First-principles data

- tetragonal Y$_{2}$TiNbGe$_{2}$ in P$\bar{4}$m2: r²SCAN+D3(BJ) electronic density of states near the Fermi level (within about 0.2 eV) 0.570 states/eV per atom, DOS spin polarization near E$_{F}$ 41.25 %, largest atomic spin magnetic moment 0.191 μB
- tetragonal Zr$_{3}$ScCd$_{4}$ in I4mm, in the unit cell of Zr$_{3}$ScAu$_{4}$: r²SCAN+SOC electronic density of states near the Fermi level (within about 0.2 eV) 0.510 states/eV per atom